{"formula": "Al2GaSrSi(11-20) surface", "sg": "P-3m1", "case": "4.2 Å thick layer", "xc": "DFT (PBE)", "mean distance to the nearest neighbour [Å]": 2.663, "distance between the film's outermost nuclei [Å]": 2.440, "shortest distance between two atoms [Å]": 2.458}
{"formula": "AgCoNiAl3", "sg": "P3m1", "case": "(11-20) surface, 6.3 Å film", "xc": "DFT (PBE)", "mean distance to the nearest neighbour [Å]": 2.508, "distance between the film's outermost nuclei [Å]": 4.769, "shortest distance between two atoms [Å]": 2.436}
{"formula": "SnPd(1 0 0) surface", "sg": "Pnma", "case": "6.1 Å thick layer", "xc": "r2SCAN meta-GGA", "mean distance to the nearest neighbour [Å]": 2.653, "distance between the film's outermost nuclei [Å]": 5.395, "shortest distance between two atoms [Å]": 2.630}
{"formula": "TiGeO4(0 0 1) surface", "sg": "P21/c", "case": "9.8 Å thick layer", "xc": "DFT (PBEsol)", "mean distance to the nearest neighbour [Å]": 1.840, "distance between the film's outermost nuclei [Å]": 8.869, "shortest distance between two atoms [Å]": 1.791}
{"formula": "TiGeSi", "sg": "C2/c", "case": "(001) surface, 6.5 Å film", "xc": "DFT (PBEsol)", "mean distance to the nearest neighbour [Å]": 2.569, "distance between the film's outermost nuclei [Å]": 4.656, "shortest distance between two atoms [Å]": 2.482}
{"formula": "delta-gallium selenide", "sg": "P63mc", "case": "isolated sheet, 3-layer slab", "xc": "PBE+D3(BJ)", "mean distance to the nearest neighbour [Å]": 2.468, "height between the outermost atoms [Å]": 20.76, "mean spacing of the layers [Å]": 7.966}
{"formula": "ordered Zr0.5Ti0.5O2(1 1 0) surface", "sg": "Pmc21", "case": "3.6 Å thick layer", "xc": "DFT (PBEsol)", "mean distance to the nearest neighbour [Å]": 1.869, "distance between the film's outermost nuclei [Å]": 2.510, "shortest distance between two atoms [Å]": 1.826}
{"formula": "GeSiO4", "sg": "P21212", "case": "(010) surface, 9.4 Å film", "xc": "DFT (PBE)", "mean distance to the nearest neighbour [Å]": 1.735, "distance between the film's outermost nuclei [Å]": 8.943, "shortest distance between two atoms [Å]": 1.633}
{"formula": "SnNi2Sc2Te(11-20) surface", "sg": "R3m", "case": "4.3 Å thick layer", "xc": "DFT (PBEsol)", "mean distance to the nearest neighbour [Å]": 2.422, "distance between the film's outermost nuclei [Å]": 2.536, "shortest distance between two atoms [Å]": 2.317}
{"formula": "TaMoN2", "sg": "P63/mmc", "case": "(11-20) surface, 5.8 Å film", "xc": "DFT (PBE)", "mean distance to the nearest neighbour [Å]": 2.066, "distance between the film's outermost nuclei [Å]": 4.275, "shortest distance between two atoms [Å]": 2.056}
{"formula": "tin (Sn)", "case": "(110) slab, about 10 Å thick, with silicon in place of the outermost tin", "xc": "DFT (PBEsol)", "mean distance to the nearest neighbour [Å]": 2.775, "height between the outermost atoms [Å]": 7.447, "distance from a replaced site to the nearest atom of the rest of the film [Å]": 2.694}
{"formula": "SnSb2Se2Te2", "sg": "R3m", "case": "sheet, 1 layer", "xc": "rev-vdW-DF2", "mean distance to the nearest neighbour [Å]": 2.941, "height between the outermost atoms [Å]": 11.08, "lattice constant a [Å]": 4.190}
{"formula": "GeSi4C(0 1 0) surface", "sg": "Cm", "case": "7.2 Å thick layer", "xc": "DFT (PBE)", "mean distance to the nearest neighbour [Å]": 2.033, "distance between the film's outermost nuclei [Å]": 6.039, "shortest distance between two atoms [Å]": 1.802}
{"formula": "indium phosphide (InP)", "sg": "P4/nmm", "case": "isolated sheet, 2-layer slab", "xc": "PBE+D3(BJ)", "mean distance to the nearest neighbour [Å]": 2.678, "height between the outermost atoms [Å]": 7.385, "mean spacing of the layers [Å]": 4.350}
{"formula": "ordered NiGe0.5Si0.5(0 0 1) surface", "sg": "P21/m", "case": "5.7 Å thick layer", "xc": "DFT (PBEsol)", "mean distance to the nearest neighbour [Å]": 2.279, "distance between the film's outermost nuclei [Å]": 4.415, "shortest distance between two atoms [Å]": 2.248}
{"formula": "W3GeSi5(0 1 0) surface", "sg": "Fmm2", "case": "20.7 Å thick layer", "xc": "DFT (PBE)", "mean distance to the nearest neighbour [Å]": 2.574, "distance between the film's outermost nuclei [Å]": 18.58, "shortest distance between two atoms [Å]": 2.514}
{"formula": "rhombohedral germanium telluride(11-20) surface", "case": "8.4 Å thick layer", "xc": "DFT (PBE)", "mean distance to the nearest neighbour [Å]": 2.808, "distance between the film's outermost nuclei [Å]": 6.541, "shortest distance between two atoms [Å]": 2.808}
{"formula": "AlGaInAs3(0 1 0) surface", "sg": "Imm2", "case": "6.2 Å thick layer", "xc": "DFT (PBE)", "mean distance to the nearest neighbour [Å]": 2.525, "distance between the film's outermost nuclei [Å]": 4.776, "shortest distance between two atoms [Å]": 2.472}
{"formula": "ordered W0.5Mo0.5O2", "sg": "Cm", "case": "isolated sheet, 3-layer slab", "xc": "PBE+D3(BJ)", "mean distance to the nearest neighbour [Å]": 2.030, "height between the outermost atoms [Å]": 12.48, "mean spacing of the layers [Å]": 5.011}
{"formula": "V2Sn3O8", "sg": "C2", "case": "isolated sheet, 2-layer slab", "xc": "rev-vdW-DF2", "mean distance to the nearest neighbour [Å]": 1.834, "height between the outermost atoms [Å]": 11.58, "mean spacing of the layers [Å]": 6.704}
{"formula": "Ga2Ca(10-10) surface", "sg": "P63/mmc", "case": "15.3 Å thick layer", "xc": "r2SCAN meta-GGA", "mean distance to the nearest neighbour [Å]": 2.788, "distance between the film's outermost nuclei [Å]": 14.30, "shortest distance between two atoms [Å]": 2.618}
{"formula": "TiSiC2(11-20) surface", "sg": "P3m1", "case": "8.0 Å thick layer", "xc": "DFT (PBE)", "mean distance to the nearest neighbour [Å]": 1.904, "distance between the film's outermost nuclei [Å]": 6.706, "shortest distance between two atoms [Å]": 1.788}
{"formula": "antimony telluride (Sb2Te3)", "sg": "R-3m", "case": "isolated sheet, 2-layer slab", "xc": "PBE+D3(BJ)", "mean distance to the nearest neighbour [Å]": 3.027, "height between the outermost atoms [Å]": 17.42, "mean spacing of the layers [Å]": 10.03}
{"formula": "InTi2C(11-20) surface", "sg": "P63/mmc", "case": "7.8 Å thick layer", "xc": "DFT (PBEsol)", "mean distance to the nearest neighbour [Å]": 2.264, "distance between the film's outermost nuclei [Å]": 6.140, "shortest distance between two atoms [Å]": 1.986}
{"formula": "chalcopyrite copper gallium diselenide(1 1 0) surface", "case": "4.0 Å thick layer", "xc": "DFT (PBE)", "mean distance to the nearest neighbour [Å]": 2.373, "distance between the film's outermost nuclei [Å]": 2.846, "shortest distance between two atoms [Å]": 2.350}
{"formula": "tungsten dioxide (WO2)", "sg": "R3m", "case": "isolated sheet, 1L nanosheet", "xc": "PBE+D3(BJ)", "mean distance to the nearest neighbour [Å]": 2.054, "height between the outermost atoms [Å]": 2.485, "lattice constant a [Å]": 2.832}
{"formula": "rock-salt zirconium nitride(0 0 1) surface", "sg": "Fm-3m", "case": "6.8 Å thick layer", "xc": "DFT (PBEsol)", "mean distance to the nearest neighbour [Å]": 2.213, "distance between the film's outermost nuclei [Å]": 4.708, "shortest distance between two atoms [Å]": 2.145}
{"formula": "WHfC(11-20) surface", "sg": "P3m1", "case": "4.6 Å thick layer", "xc": "r2SCAN meta-GGA", "mean distance to the nearest neighbour [Å]": 2.098, "distance between the film's outermost nuclei [Å]": 3.155, "shortest distance between two atoms [Å]": 2.018}
{"formula": "CoFe", "case": "(110) film, about 10 Å thick, with Mo for the outermost Fe", "xc": "DFT (PBEsol)", "mean distance to the nearest neighbour [Å]": 2.407, "height between the outermost atoms [Å]": 8.362, "distance from a replaced site to the nearest atom of the rest of the film [Å]": 2.441}
{"formula": "ordered In0.5Ga0.5Se", "sg": "P3m1", "case": "isolated sheet, 1L nanosheet", "xc": "r2SCAN+D3(BJ)", "mean distance to the nearest neighbour [Å]": 2.556, "height between the outermost atoms [Å]": 5.074, "lattice constant a [Å]": 3.876}
{"formula": "epsilon-InAu3(1 0 0) surface", "case": "4.7 Å thick layer", "xc": "DFT-LDA", "mean distance to the nearest neighbour [Å]": 2.896, "distance between the film's outermost nuclei [Å]": 2.450, "shortest distance between two atoms [Å]": 2.867}
{"formula": "δ-tungsten mononitride(11-20) surface", "sg": "P-6m2", "case": "8.6 Å thick layer", "xc": "DFT (PBE)", "mean distance to the nearest neighbour [Å]": 2.140, "distance between the film's outermost nuclei [Å]": 7.051, "shortest distance between two atoms [Å]": 2.099}